First-principles data

CaCoO2 (space group P4/mmm), -1% uniaxial strain along [100] by rigid-ion Morse (force field) -> energy relative to the unstrained cell 0.737 meV/atom, uniaxial stress, positive in tension -1.964 GPa
RhIrO4 (space group Cmmm), uniaxial ε_[001] = +1.6%, ε⊥ = 0 by MACE-MPA-0 (machine-learned potential) -> energy relative to the unstrained cell 3.926 meV/atom, uniaxial stress, positive in tension 7.021 GPa
InAlO3 (space group Cm), -2% equibiaxial strain in (001) by DFT (LDA) -> energy relative to the unstrained cell 5.515 meV/atom, mean in-plane stress, positive in tension -3.591 GPa
SnSiGe2 (space group C2/m), +1% equibiaxial strain in (001) by GFN1-xTB (tight binding) -> energy relative to the unstrained cell 1.740 meV/atom, mean in-plane stress, positive in tension 1.085 GPa
PtSi5C5Sn (space group P3m1), uniaxial ε_[1-100] = +2.4%, ε⊥ = 0 by PET-OMat-S (machine-learned potential) -> energy relative to the unstrained cell 6.802 meV/atom, uniaxial stress, positive in tension 7.069 GPa
InGaZnO4 (space group R3m), +2% equibiaxial strain in (0001) by MACE-MPA-0 (machine-learned potential) -> energy relative to the unstrained cell 6.912 meV/atom, mean in-plane stress, positive in tension 4.391 GPa
Hf3Nb5N8 (space group Fmm2), +1.5% equibiaxial strain in (001) by MACE-MPA-0 (machine-learned potential) -> energy relative to the unstrained cell 8.978 meV/atom, mean in-plane stress, positive in tension 8.483 GPa
ZnGaAlO4 (space group R3m), [11-20]–[1-100] shear strain: +3.38% by DFT-PBEsol -> energy relative to the unstrained cell 1.803 meV/atom, shear stress 1.646 GPa
Mg4Ge2SnSiN8 (space group P1), +2.25% shear strain between [001] and [100] by DFT-PBE -> energy relative to the unstrained cell 1.682 meV/atom, shear stress 1.955 GPa
CdZnSeTe (space group R3m), +2.4% (10-10) biaxial strain, out-of-plane dimension fixed by Stillinger-Weber (force field) -> energy relative to the unstrained cell 12.52 meV/atom, mean in-plane stress, positive in tension 2.879 GPa
Ge3Si (space group P-4m2), under uniaxial strain of -0.75% in the [100] direction by DFT-PBE -> energy relative to the unstrained cell 0.538 meV/atom, uniaxial stress, positive in tension -0.971 GPa
Zn2SeTe (space group R3m), under uniaxial strain of -1% in the [0001] direction by DFT-PBEsol -> energy relative to the unstrained cell 0.752 meV/atom, uniaxial stress, positive in tension -0.880 GPa
Sn2Ge2SSe3 (space group R-3m), +1.6% equibiaxial strain in (0001) by DFT-PBEsol -> energy relative to the unstrained cell 3.146 meV/atom, mean in-plane stress, positive in tension 1.420 GPa
lanarkite-type Pb2MoO5, uniaxial ε_[010] = +2%, ε⊥ = 0 by PET-OMat-S (machine-learned potential) -> energy relative to the unstrained cell 1.367 meV/atom, uniaxial stress, positive in tension 1.133 GPa
Cd3ZnSSe3 (space group Cm), +3% (001) biaxial strain, out-of-plane dimension fixed by PET-OMAD-S (machine-learned potential) -> energy relative to the unstrained cell 16.26 meV/atom, mean in-plane stress, positive in tension 3.172 GPa
fluorite CaF2, +1% equibiaxial strain in (001) by SevenNet-0+D3(BJ) (machine-learned potential) -> energy relative to the unstrained cell 1.333 meV/atom, mean in-plane stress, positive in tension 1.561 GPa
Ir2ZnB2 (space group I4/mmm), -1.2% equibiaxial strain in (001) by DFT-PBE -> energy relative to the unstrained cell 3.279 meV/atom, mean in-plane stress, positive in tension -3.904 GPa
ZnSnN2 (space group P-6m2), under uniaxial strain of +1% in the [1-100] direction by DFT-PBEsol -> energy relative to the unstrained cell 0.500 meV/atom, uniaxial stress, positive in tension 1.304 GPa
NaMn2InTe4 (space group I-42m), under uniaxial strain of +3% in the [110] direction by SevenNet-l3i5+D3(BJ) (machine-learned potential) -> energy relative to the unstrained cell 1.865 meV/atom, uniaxial stress, positive in tension 0.588 GPa
Pb3Sn2S2Se3 (space group R3m), +3% (001) biaxial strain, out-of-plane dimension fixed by MACE-MPA-0 (machine-learned potential) -> energy relative to the unstrained cell 8.488 meV/atom, mean in-plane stress, positive in tension 1.697 GPa
B27-TiB, [001]–[010] shear strain: +2.25% by MACE-MPA-0 (machine-learned potential) -> energy relative to the unstrained cell 2.606 meV/atom, shear stress 3.552 GPa
In4Ga3AlN8 (space group Pm), [001]–[010] shear strain: +4.5% by PET-OMat-S+D3(BJ) (machine-learned potential) -> energy relative to the unstrained cell 5.489 meV/atom, shear stress 2.866 GPa
Sc3AlN4 (space group Pmmm), +1.5% biaxial strain in the (100) plane by MACE-MPA-0 (machine-learned potential) -> energy relative to the unstrained cell 7.206 meV/atom, mean in-plane stress, positive in tension 6.937 GPa
Fe6PtNi (space group P4/mmm), +2% equibiaxial strain in (001) by EAM (force field) (remark: doubtful: it relaxed to a cell whose proportions differ from the given one's by over 8%) -> energy relative to the unstrained cell 5.634 meV/atom, mean in-plane stress, positive in tension 3.941 GPa